Compound, Symmetry, Method, Remark, Result
LaYTa2O8, C2, PBE0-1/3, without LO-TO splitting, highest Γ-point phonon frequency 836 1/cm
Al4N2PAs, I-4, r2SCAN, -, theoretical band gap E_g 1.60 eV